{"formula": "Bi at the Cu Σ3 (111)[1-10] symmetric tilt GB (fcc)", "case": "most stable site, one solute atom per 0.66 nm²", "xc": "DFT-r2SCAN", "distance between the bismuth solute and its closest copper neighbor [Å]": 2.64, "Bader charge of the bismuth solute [e]": 0.14, "V_Voronoi of the Bi solute [Å³]": 13.3}